Simulation summary

We ran transition-state theory on RPBE//r2SCAN+rVV10 on the etch step (*O)2SiF2 + HF(g) → (*O)SiF3 + *OH (HF breaking the Si-O back bond; once the site has reacted with 1 HF) on amorphous SiO2 with 1.4 free OH per nm² (at the Si that starts bonded to F at 1.58, F at 1.58, O at 1.59 and O at 1.60 Å, whose 1.60 Å bond breaks, 1.45 nm² cell) (remark: r2SCAN+rVV10 missed its lab check on barriers; one patch of a glass that a learned potential made; one site of one small amorphous model; the surface is metastable, as it has a lower form) and found that its log10 of the rate of crossing the barrier in s⁻¹ (from the gas at 1 Torr, per free site, 25 °C) is -11.7, its log10 of the rate of crossing the barrier in s⁻¹ (from the gas at 1 Torr, per free site, 250 °C) is -5.7 and its log10 of the rate of crossing the barrier in s⁻¹ (from the gas at 1 Torr, per free site, 600 °C) is -2.4. We ran ωB97M-V without VV10//ωB97X-D3(BJ) on gaseous RhCp(C2Me2)(CO) (name: (2-butyne)(carbonyl)(cyclopentadienyl)rhodium) and found that its dipole moment is 1.93 D.